First-principles data

When the gas-phase reaction P(OEt)3 + H2O → P(OH)(OEt)2 + EtOH is calculated with CCSD(T)//PBE0-D3(BJ) (remark: not checked against measurements; the barrier from the reactants' complex may be much higher), the single-step enthalpy of the transition state relative to separated reactants at 298 K is 162.0 kJ mol⁻¹.
When CH2C(O)O* dissociation into CH2* and CO2* on Cu(111) is calculated with optB88-vdW//rev-vdW-DF2 (remark: the same calculation in rev-vdW-DF2 missed its lab check), the activation barrier relative to the adsorbed reactant is 1.11 eV.
When the gas-phase reaction Ru(CO)4(py) → Ru(CO)3(py) + CO (py: pyridine) is calculated with a collision-limit estimate on CCSD(T)//PBE0-D3(BJ) (remark: not checked against measurements), the upper bound on log10(k∞/s⁻¹) at 200 °C is 6.5, the upper bound on log10(k∞/s⁻¹) at 300 °C is 8.5 and the upper bound on log10(k∞/s⁻¹) at 400 °C is 9.8.
We ran RPBE//rev-vdW-DF2 on the SiCl2I* → SiCl2* + I* step on the Si-terminated IrSi(011) slab (axes b < a < c) and found that its activation barrier relative to the adsorbed reactant is 0.17 eV.
When the gas-phase dissociative ionization e⁻ + SnCl3(OtBu) → SnCl3 + OtBu⁺ (rearranged) + 2 e⁻ is calculated with PBE0-D3(BJ)//ωB97X-D3(BJ) (remark: not checked against measurements), the 0 K thermochemical threshold energy is 8.90 eV.
When H_O (one H on an O site) in amorphous In-Ga-Zn oxide with In:Ga:Zn = 1:3:2 is calculated with HISS (remark: a learned potential made the glass; not checked against measurements; some of its traps are shallow in r2SCAN, and may ionise in a larger cell), the SD of the (+1/-1) CTL over sites is 0.38 eV and the σ of ε(+1/-1) over sites, after any downhill hop at each charge is 0.33 eV.
We ran r2SCAN+rVV10 on Li/Ti co-substituted wurtzite GaN with cation-site fractions of 2.08% Li and 4.17% Ti (stress-free, one quasi-random Ga45Ti2LiN48 cell) and found that its average Z*_Born(N) for directions perpendicular to c is -2.65 e and its Z*33(N), mean, with axis 3 along c is -2.79 e.
When the reaction N-H* + SiMe3(NMe2) → N-SiMe3* + HNMe2 (first ligand exchange) on GaN (10-10) surface, NH2:Ga = 1:1 and H:N = 1:1 in the top layer, NH2 on Ga and H on N (0.99 nm² cell) is calculated with rev-vdW-DF2//r2SCAN+rVV10 (remark: r2SCAN+rVV10 missed its lab check on barriers), the activation energy from the adsorbed state is 1.74 eV, the relative energy of the transition state (zero = separated reactants) is 1.24 eV, the reverse barrier height with respect to the products in their adsorbed state is 1.77 eV and the overall activation energy, largest rise from any state to a later one, with desorption included is 1.74 eV.
When a vacancy of W in free-standing monolayer WS2 (2H) under 2% biaxial compression is calculated with HSE06 (remark: such values missed their lab check), the charge-state transition level (0/-) referenced to the VBM is 1.34 eV, the charge-state transition level (0/-) under the CBM is 1.21 eV, the (0/-1) transition level referenced to vacuum is -4.69 eV, the charge-state transition level (-/2-) referenced to the VBM is 2.39 eV, the charge-state transition level (-/2-) under the CBM is 0.16 eV and the (-1/-2) transition level referenced to vacuum is -3.64 eV.
When the etch step HBr(g) → Br (on 1 Ga) + H (on 1 OH) (HBr splitting its H-Br bond, starting over Ga and O) on hydroxylated β-Ga2O3(010), with 5.8 terminal OH and 5.8 bridging OH per nm² (1.37 nm² cell) is calculated with HSE06-D3(BJ)//r2SCAN+rVV10 (remark: not checked against measurements), the adsorption energy ΔE_ads of the unreacted species (more negative = more strongly bound) is -0.34 eV, the energy of reaction (infinitely separated reactants to product) is -1.24 eV and the energy of the same dissociation (from the separated reactants to its lowest product found, which may be bonded otherwise than in the equation) is -1.43 eV.
We ran scalar-relativistic LDA on a neutral S atom interacting with a neutral Co atom in vacuum (lowest electronic state found, head-on collision, by centre-of-mass energy) (remark: not checked against measurements) and found that its internuclear separation at closest approach for E = 1000 eV is 0.469 Å and its internuclear separation at closest approach for E = 3000 eV is 0.3147 Å.
When the reaction O-AlMeCl* + H2O + H2O → O-AlCl(OH)* + CH4 + H2O (co-reactant's ligand exchange; following O-H* + AlMe2Cl → O-AlMeCl* + CH4; the grafted Al is bonded to one O and one OH of the surface) on α-cristobalite SiO2(101) with single silanols (one OH per surface Si) at 4.9 per nm² (1.63 nm² cell) is calculated with transition-state theory on r2SCAN+rVV10 (remark: this method missed its lab check on barriers), the log k (base 10, s⁻¹) referenced to the adsorbed state, T = 100 °C is 0.0, the log k (base 10, s⁻¹) referenced to the adsorbed state, T = 200 °C is 2.5, the log k (base 10, s⁻¹) referenced to the adsorbed state, T = 300 °C is 4.1 and the log k (base 10, s⁻¹) referenced to the adsorbed state, T = 400 °C is 5.3.
When the gas-phase reaction AlEt3(PH3) → AlEt3 + PH3 is calculated with PBE0-D3(BJ) (remark: this method missed its lab check), the bond dissociation enthalpy (BDE) at 298 K is 52.5 kJ mol⁻¹ and the reaction entropy at 298 K and 1 bar is 138 J/(mol K).
When Zr single atom on divacancy-defective freestanding h-BN monolayer is calculated with r2SCAN+rVV10 (remark: this method missed its lab check), the adsorption energy at the most stable site, relative to the isolated atom (positive = bound) is 9.26 eV, the formation energy at the most stable site, referenced to bulk Zr is -3.31 eV and the ΔE_min (ref. adatom on pristine sheet) is -8.25 eV.
When the ligand transfer F* + Hhfac → hfac* + HF, which hands hfac to a top Zr atom (originally bonded to 5 F and 3 O) on fluorinated monoclinic ZrO2(-111), with 18.0 F per nm² (1.33 nm² cell) is calculated with rev-vdW-DF2//r2SCAN+rVV10 (remark: r2SCAN+rVV10 missed its lab check on barriers; a lower path may exist; the starting site has a lower form; the surface is metastable, as it has a lower form), the activation energy from the adsorbed state is 1.24 eV, the apparent activation barrier relative to the separated reactants is 0.72 eV and the energy barrier of the back reaction from the adsorbed products is 0.09 eV.
We ran PBE0-D3(BJ)//ωB97X-D3(BJ) on the addition MoO2Br2(g) + NH3(g) → MoO(NH2)(OH)Br2(g) (remark: not checked against measurements) and found that its ΔrH(298 K) is 18.6 kJ mol⁻¹.
We ran CCSD(T)//ωB97X-D3(BJ) on the gas-phase dissociative electron attachment e⁻ + InMe → In + CH3⁻ (remark: not checked against measurements) and found that its 0 K thermochemical threshold energy is 2.14 eV.
We ran HSE06 (relaxed in HSE06) on substitutional N on the O site in amorphous In-Ga-O (In:Ga = 1:2) (at an O site originally bonded to Ga at 1.84 Å, In at 2.11 Å, In at 2.19 Å) (remark: a learned potential made the glass; not checked against measurements, and a related check on crystals missed; one site in one model) and found that its O vacancy filling energy relative to ½N2 (q = 0 empty, q = -1 filled, EF at the CBM, negative if exothermic) is -0.01 eV and its O vacancy filling energy relative to ½N2 (q = +2 empty, q = -1 filled, EF at the CBM, negative if exothermic) is -1.53 eV.
When Ni(tmeda)Cl2* + AlH2* → Ni(tmeda)Cl* + AlH2Cl* on the Al/Ni-terminated NiAl(110) surface (tmeda: tetramethylethylenediamine) is calculated with RPBE//rev-vdW-DF2 (remark: this method puts whole depositions too far uphill), the ΔE of reaction with adsorbates at infinite separation is -1.24 eV.
When an oxygen divacancy in wurtzite ZnO (net spin 0 μB at charge +2 and 1 μB at charge +1) is calculated with HISS (remark: one charge is never the lowest (negative U); from an extrapolated curve; such values missed their lab check), the Franck–Condon relaxation energy in charge state +1 after a vertical transition from charge state +2 is 0.96 eV and the electron–phonon coupling strength (Huang–Rhys factor) in charge state +1, from the geometry of charge state +2 is 50.
When the reaction SnCl4 → SnCl3* + Cl* on clean germanium (100) surface with p(2×2) ordering of buckled dimers (1.28 nm² cell, gas at 10 Pa) is calculated with transition-state theory on r2SCAN+rVV10 (remark: this method missed its lab check on sticking probabilities; a lower path may exist; an upper limit; no saddle was found; with estimated vibrations), the log₁₀ of the net reaction rate per surface site (s⁻¹) at 150 °C, side reactions ignored is 4.2, the log₁₀ of the net reaction rate per surface site (s⁻¹) at 250 °C, side reactions ignored is 4.2, the log₁₀ of the net reaction rate per surface site (s⁻¹) at 350 °C, side reactions ignored is 4.1 and the log₁₀ of the net reaction rate per surface site (s⁻¹) at 450 °C, side reactions ignored is 4.1.
We ran r2SCAN+rVV10 on the reaction Si-O + HF → Si-F + H-O of one molecule with one Si-O bond in amorphous SiOCN with 11 at.% H (Si40O40N18C10H14 model) (at one 1.63 Å bond picked as typical, with the attacked Si bonded to 2 O, 1 N and 1 C, and the leaving O to 2 Si at an angle of 126° to the bond) (remark: the glass is a bond-switching model; the attacked bond doesn't fully break) and found that its zero-point vibrational energy (ZPVE) correction to the saddle-point energy relative to the free molecule and the gas-free glass is 0.00 eV and its change in zero-point energy on reaction (from the free molecule and the empty glass) is 0.12 eV.
We ran DD-RSH-CAM on a Zr-for-Ga substitution in ordered Ga0.125Al0.875N (No. 8) (an ordered alloy) (remark: a lower state may be missing; this method missed its lab check on levels) and found that its free-to-bound emission linewidth at 300 K (hole capture in charge state 0) is 0.63 eV.
When the reaction O-H* + IiPr → O* and (IiPr·H)* (IiPr = 1,3-diisopropylimidazol-2-ylidene) on amorphous Al2O3 surface with an OH density of 7.2 nm⁻² (2.22 nm² cell) is calculated with r2SCAN+rVV10 (remark: not checked against measurements; one patch of a glass that a learned potential made; the path is probably at a poor site; the slab has a lower form), the ΔE, separated reactants → adsorbed products is -1.87 eV.